Calculated properties

Sn2Y4C in I4/mmm
functional: r2SCAN
volumetric mass density: 5.49 g/cm3
energy relative to competing phases: -14 meV per atom
cohesive energy per atom: 5.21 eV per atom
density of states at the Fermi level: 0.06 per eV per atom